Computed values

CaVAsO6 (Cm), -1% (001) biaxial strain | rev-vdW-DF2 | computed band-gap energy 2.18 eV
orthorhombic Ni4B3, -1.6% (010) biaxial strain | GGA-PBEsol | electronic DOS in a window of about ±0.4 eV centered on the Fermi energy 0.343 states/eV per atom | energy difference ΔE with respect to the unstrained lattice 4.620 meV per atom | average of the two in-plane principal stresses (tension taken as positive) -5.717 GPa
CaC6 (Pm-3m), lattice parameters set to CaB6 values | LDA | electronic DOS in a window of about ±0.2 eV centered on the Fermi energy 0.513 states/eV per atom
CdZnS2 (P3m1), +1.5% uniaxial strain along [1-100] | GGA-PBE | hole effective mass (harmonic mean over directions) 0.406 mₑ | energy difference ΔE with respect to the unstrained lattice 0.839 meV per atom | axial stress under uniaxial loading (tensile positive) 0.905 GPa
cubic SrTiO3, optimization started from an orthorhombic Pmmm cell | GW (G0W0 from PBE) | computed band-gap energy 3.39 eV [experiment: band gap 3.2 eV (298 K)]
ordered Sn0.5Ge0.5 (R-3m) | GFN1-xTB (tight binding) | incompressibility 54 GPa
Ga2Al2As3Bi (Pm), +1.5% (001) biaxial strain | GGA-PBE | lattice constant a 7.362 Å | lattice parameter b 4.251 Å | c lattice constant 7.241 Å | density 4.888 g/cc | average nearest-neighbor distance 2.538 Å | shortest Ga–neighbor distance in the first coordination shell 2.527 Å
hawleyite (CdS), (001)-plane biaxial strain: -1.5%, cell clamped out of plane | LDA | energy difference ΔE with respect to the unstrained lattice 6.872 meV per atom | average of the two in-plane principal stresses (tension taken as positive) -2.317 GPa
ordered Ge0.25Si0.75 (P-4m2) | HSE | computed band-gap energy 0.94 eV
WSSe, atomically thin sheet, uniaxial strain of +4% parallel to the shortest primitive vector | vdW-DF-C09 | energy difference ΔE with respect to the unstrained lattice 17.59 meV per atom | uniaxial stress (tension positive) 4.488 N/m
Lu2CoAl3 (P63/mmc) | GGA-PBE | net spin moment 0.00 μ_B/atom
HfZrTiSe6, sheet | GGA-PBE | valence band maximum below the vacuum level 5.39 eV